First-principles data

Al4TiO8 (C2/m) by HSE06 -> theoretical band-gap energy 4.17 eV